Relaxed structures from a DFT study of the reaction MoO2I2* → MoO2I* + I* on Mo(110) precovered with 3.6 C2H5 per nm²

They can include metastable forms and reference structures, such as a clean host or a free molecule. Learned potentials proposed many of the starting structures, and made any amorphous part.

A slab (C8H20Mo64), relaxed in rev-vdW-DF2 with the first 32 atoms held:
92
Lattice="10.9074 0 0 -3.6358 10.2836 0 0 0 25" pbc="T T F"
Mo 0 0 6
Mo 2.727 0 6
Mo 5.454 0 6
Mo 8.181 0 6
Mo -0.909 2.571 6
Mo 1.818 2.571 6
Mo 4.545 2.571 6
Mo 7.272 2.571 6
Mo -1.818 5.142 6
Mo 0.909 5.142 6
Mo 3.636 5.142 6
Mo 6.363 5.142 6
Mo -2.727 7.713 6
Mo 0 7.713 6
Mo 2.727 7.713 6
Mo 5.454 7.713 6
Mo 0.909 1.285 8.226
Mo 3.636 1.285 8.226
Mo 6.363 1.285 8.226
Mo 9.089 1.285 8.226
Mo 0 3.856 8.226
Mo 2.727 3.856 8.226
Mo 5.454 3.856 8.226
Mo 8.181 3.856 8.226
Mo -0.909 6.427 8.226
Mo 1.818 6.427 8.226
Mo 4.545 6.427 8.226
Mo 7.272 6.427 8.226
Mo -1.818 8.998 8.226
Mo 0.909 8.998 8.226
Mo 3.636 8.998 8.226
Mo 6.363 8.998 8.226
Mo 1.819 2.566 10.439
Mo 0.899 5.141 10.435
Mo 5.466 0.013 10.474
Mo 8.175 0.013 10.46
Mo 4.551 2.569 10.46
Mo 7.265 2.566 10.471
Mo 9.985 2.566 10.467
Mo 6.367 5.144 10.469
Mo 9.089 5.138 10.462
Mo 3.643 5.159 10.469
Mo 0 7.717 10.473
Mo 2.725 7.721 10.464
Mo 5.44 7.717 10.467
Mo 8.174 7.707 10.468
Mo -0.919 10.27 10.466
Mo 7.277 10.264 10.464
Mo 0.936 1.311 12.604
Mo 9.116 1.275 12.57
Mo 3.636 1.378 12.58
Mo 0.062 3.817 12.583
Mo 5.41 3.829 12.607
Mo 2.664 3.897 12.575
Mo -0.881 6.353 12.604
Mo 1.814 6.435 12.639
Mo 7.223 6.483 12.592
Mo 0.835 8.985 12.631
Mo 3.589 8.955 12.606
Mo 6.4 8.996 12.599
Mo 6.372 1.268 12.702
Mo 8.203 3.878 12.683
Mo 4.537 6.407 12.712
Mo -1.782 9.048 12.703
C 8.453 5.555 14.317
C 5.138 2.125 14.404
C 3.319 7.275 14.417
H 6.979 0.824 14.647
H 8.402 3.283 14.619
H -1.469 6.046 14.585
C -0.511 9.125 14.647
H 4.086 1.81 14.675
H 5.151 3.223 14.684
H 5.127 5.957 14.689
H 7.679 6.31 14.675
H 2.273 6.945 14.699
H 3.321 8.38 14.673
H 0.587 9.439 14.658
H -1.005 10.076 14.936
C 6.149 1.356 15.247
C 8.335 4.296 15.173
C 4.338 6.542 15.284
H -0.107 7.192 15.609
H 7.383 4.268 15.722
H 5.68 0.54 15.816
C -0.672 8.12 15.793
H 6.714 2.005 15.93
H 9.177 4.202 15.877
H 3.866 5.772 15.911
H 4.935 7.234 15.896
H -1.731 7.856 15.942
H -0.305 8.543 16.747
